Calculated properties

| crystal | system | functional | remark | result |
|---|---|---|---|---|
| Si_Al defect 4.3 Å beneath the Al/Rh-terminated (110) surface of RhAl | - | rev-vdW-DF2 | - | Si height above the topmost atoms of the clean surface -4.31 Å; off-site relaxation distance of silicon 0.00 Å; closest silicon–rhodium contact distance 2.48 Å; closest silicon–aluminum contact distance 3.01 Å; partial charge on Si from Bader analysis 0.77 e; Δr_max (host atoms) 0.07 Å |
| Si in place of one Al atom 5.5 Å below the Al-terminated γ-TiAl(110) surface | indices of the four-atom cell | rev-vdW-DF2 | - | Si height above the topmost atoms of the clean surface -5.56 Å; off-site relaxation distance of silicon 0.02 Å; closest silicon–titanium contact distance 2.78 Å; closest silicon–aluminum contact distance 2.79 Å; partial charge on Si from Bader analysis -1.63 e; Δr_max (host atoms) 0.06 Å |
| Si/CoAl(110) (Al–Co-terminated surface) | 1.5 Si atoms per nm², energetically preferred site | rev-vdW-DF2 | metastable, as a structure with a displaced host atom lies lower | Si height above the topmost atoms of the clean surface 1.58 Å; closest silicon–cobalt contact distance 2.21 Å; closest silicon–aluminum contact distance 2.66 Å; partial charge on Si from Bader analysis 0.04 e |
| Si in place of one Ti atom 3.8 Å below the Si/Ti-terminated Ti5Si3(0001) surface | - | rev-vdW-DF2 | - | Si height above the topmost atoms of the clean surface -3.85 Å; off-site relaxation distance of silicon 0.01 Å; closest silicon–titanium contact distance 2.48 Å; d_Si–Si (Si atom to closest Si) 2.61 Å; partial charge on Si from Bader analysis -0.34 e; Δr_max (host atoms) 0.14 Å |
| Al/Sc-terminated Al₃Sc(111) with Si in a subsurface interstitial position | 1.1 × 10¹⁴ Si atoms/cm², most stable position in the 2.15–4.3 Å depth range | rev-vdW-DF2 | a host atom moved far off its site; metastable, as a structure with a displaced host atom lies over 1 eV lower | Si height above the topmost atoms of the clean surface -4.24 Å; closest silicon–aluminum contact distance 2.34 Å; closest silicon–scandium contact distance 2.80 Å; partial charge on Si from Bader analysis -2.46 e |
| Si in place of one Ru atom 4.2 Å below the Al/Ru-terminated RuAl(110) surface | - | rev-vdW-DF2 | - | Si height above the topmost atoms of the clean surface -4.03 Å; off-site relaxation distance of silicon 0.19 Å; closest silicon–aluminum contact distance 2.63 Å; closest silicon–ruthenium contact distance 2.68 Å; partial charge on Si from Bader analysis -0.71 e; Δr_max (host atoms) 0.20 Å |